Calculated properties

rhombohedral barium titanate | LAK | relative total energy (Amm2 phase taken as zero) -0.25 meV per atom